Computed values

When the (10-14) surface of Sc16O15 in R-3m (ending in Sc8O7 over Sc8O8) is calculated with r2SCAN, the work function is 2.4 eV.
We ran r2SCAN on a (101) slab of Zr₂Co in I4/mcm (Zr termination above Co) and found that its tensile surface stress averaged over directions is 1.7 N/m.
We ran r2SCAN with HSE06 band edges on Ti on Ta's site in AlTaO4 in Pbcn (in the growth that favours it most) (remark: further charges may be stable) and found that its formation energy with Fermi level in mid gap is 0.39 eV.
When the random-alloy phase of Cu₂ZnGeTe₃.₇₅S₀.₂₅ in I4̄ is calculated with HSE06, the calculated band gap with spin-orbit coupling is 0.51 eV, the calculated least direct gap is 0.78 eV, the calculated gap bowing is 0.73 eV and the bowing with spin-orbit coupling is -0.23 eV.
When a Cu interstitial defect (Cuᵢ) in Au₂(Se₂O₅)(SeO₃)₂ in C2/c is calculated with HSE06, the transition level above valence band (+2/+1) is 1.10 eV, the transition level below conduction band (+2/+1) is 1.88 eV, the transition level above valence band (+1/0) is 2.11 eV, the transition level below conduction band (+1/0) is 0.87 eV, the transition level above valence band (0/-1) is 2.92 eV and the transition level below conduction band (0/-1) is 0.06 eV.
When Se incorporated on the As sublattice (SeAs) in löllingite (iron diarsenide) (defect formation energy minimized over growth conditions) is calculated with r2SCAN with HSE06 band edges, the formation energy with Fermi level in mid gap is 0.25 eV.
When Mg on Cu's site in Rb2Cu2TiS4 in P42/mcm is calculated with r2SCAN with HSE06 band edges (remark: further charges may be stable), the unpaired electrons (charge +1) is 0.00 and the unpaired electrons (charge 0) is 1.
When a Sn antisite on the Be site (SnBe) in chalcopyrite BeSnAs₂ is calculated with HSE06 (remark: further charges may be stable), the transition level above valence band (+2/+1) is 1.23 eV, the transition level below conduction band (+2/+1) is 0.10 eV, the transition level above valence band (+1/0) is 1.31 eV and the transition level below conduction band (+1/0) is 0.03 eV.
We ran r2SCAN on a (011̄1) slab of Ba₅V₅O₁₄ in P3̄m1 (Ba termination above O, from the bulk band edges) and found that its ionization energy is 2.0 eV.
We ran r2SCAN+rVV10 with HSE06 band edges on Y incorporated on the Ba sublattice (YBa) in BaLaAuTeSe₂ in Cmcm (defect formation energy minimized over growth conditions) and found that its formation energy with Fermi level in mid gap is 1.56 eV.
We ran r2SCAN on a (011) slab of Ru₇IrO₁₆ in Immm (half a plane of RuO₂ termination above O, Ru, O, RuO₂, O, Ru, O and IrO₂) and found that its moment within spheres of topmost atoms (Ru) is 0.19 μB.
We ran r2SCAN+rVV10 with HSE06 band edges on Si on Ga's site in chalcopyrite CuGaTe2 in I-42d (remark: further charges may be stable) and found that its transition level above valence band (+1/-1) is 1.04 eV and its transition level below conduction band (+1/-1) is 0.36 eV.
We ran r2SCAN on a (0001) slab of Pt₂B in P6₃/mmc (Pt termination above B) and found that its outer atoms move out from slab middle (Pt) is 0.03 Å.
We ran r2SCAN on the (100) surface of NpH2 in Fm-3m (ending in 2 H over Np) and found that its work function is 3.5 eV.
We ran r2SCAN on a (101̄0) slab of SrMg₅P₄ in P3̄m1 (half a plane of Mg₂P₂ termination above half a plane of Mg₂P₂ and SrMg, from the bulk band edges) and found that its ionization energy is 5.2 eV.
When a random alloy of W0.95Hf0.05Se2 in P63/mmc is calculated with r2SCAN+rVV10, the mean nearest neighbour distances (W–Se) is 2.53 Å and the mean nearest neighbour distances (Hf–Se) is 2.62 Å.
When a dilute S dopant in tetragonal Zr₂Cu is calculated with r2SCAN (remark: it replaces Cu), the heat of solution at saturation is 1.26 eV and the change of volume is 0.5 Å³ per solute atom.
When interstitial Y in BaY2O4 in Pnma is calculated with HSE06 (remark: further charges may be stable), the emission width at 300 K (hole capture at charge +2) is 0.57 eV.
We ran r2SCAN with HSE06 band edges on tetragonal zinc difluoride (remark: only lower bounds) and found that its p type limit above valence band is -0.52 eV and its n type limit below conduction band is -0.11 eV.
When a neutral Te vacancy in Cu2SnTe3 in Imm2 (site 2b at 0 0.5 0.22, Te-rich) is calculated with r2SCAN+rVV10, the unrelaxed formation energy is 2.56 eV and the change of net moment is 0.0 μB.
When a (001) slab of RbSn₂Br₅ in I4/mcm (half a plane of Rb termination above 2 Br) is calculated with r2SCAN+rVV10, the tensile surface stress averaged over directions is -0.1 N/m.
We ran HSE06 on Al incorporated on the Ti sublattice (AlTi) in Bi₆Ti₃TeO₁₈ in P1 (1a (0.19, 0.05, 0.42)) and found that its transition level above valence band (+1/-1) is 0.76 eV and its transition level below conduction band (+1/-1) is 2.99 eV.
We ran r2SCAN with HSE06 band edges on a Ti interstitial (Tiᵢ) in ordered Hf₀.₅Ti₀.₅O₂ in P2/c (remark: further charges may be stable) and found that its zero phonon line (hole capture at charge +3) is 3.25 eV, its relaxation energy (hole capture at charge +3) is 0.74 eV, its mean phonon energy (hole capture at charge +3) is 73 meV, its lower bound on the Huang Rhys factor (hole capture at charge +3) is 10.1, its classical barrier to nonradiative capture (hole capture at charge +3) is 2.13 eV and its emission peak if radiative (hole capture at charge +3) is 2.51 eV.
We ran r2SCAN+rVV10 with HSE06 band edges on Se vacancy in Na3SiSe4 in P21/c (site 4e at 0.48 0.15 0.22, in the growth that favours it most) (remark: further charges may be stable; From another starting structure this defect rearranged the whole cell, so a lower form exists, its energies are upper limits, and its levels may be wrong) and found that its formation energy with Fermi level at valence band top (charge 0) is 0.99 eV.